Calculated properties

Crystal, Space group, Method, Lowest optical phonon at the zone centre (negative if imaginary) [cm⁻¹]
YTlSeTe, P-6m2, PBEsol, 35.88